Computed values

## PbAgNa2Cl6 in R3, #146, Vac_{Cl} (q = 0) defect (site 2 of 2), 30-atom supercell
BEEF-vdW results
density of states within about 0.4 eV of the Fermi level: 0.280 states/eV per atom

## FrKI2 in R-3m
r2SCAN+SOC results
remark: doubtful: it includes the strain energy of another functional's geometry
formation energy: -1.80 eV/atom